{"compound": "Mo interstitial in a-TiSi₂O₆", "system": "Fermi energy at midgap", "method": "PBEsol on r2SCAN geometries", "remark": "not checked against measurements; a learned potential made the glass; a higher charge may be more stable; an electronic state is unsure", "energetically favoured charge state [e]": 2}